Crystal & Symmetry & Case & Functional & Result \\
\hline
B1 titanium(IV) carbide & - & at 3 GPa & r2SCAN meta-GGA & DOS near E_F (about ±0.2 eV) 0.129 states/eV per atom; directionally averaged bare plasma frequency 3.821 eV; bulk resistivity × MFP, directional mean 23.30 10⁻¹⁶ Ω m² \\
tetragonal Al₃W₂ & I4/mmm & - & r2SCAN meta-GGA & DOS near E_F (about ±0.2 eV) 0.434 states/eV per atom; shear modulus (VRH average) 72.72 GPa; Young's modulus (Voigt–Reuss–Hill average) 190.4 GPa; elastic modulus C11 201.4 GPa; elastic modulus C12 165.5 GPa; elastic modulus C13 114.2 GPa \\
B1 scandium(III) nitride & - & at 4 GPa & DFT (PBEsol) & DOS near E_F (about ±0.2 eV) 0.031 states/eV per atom \\
B2 AuLu & Pm-3m & - & AM05 & DOS near E_F (about ±0.2 eV) 0.473 states/eV per atom; mean Fermi velocity ⟨v_F⟩ 7.325 10⁵ m/s \\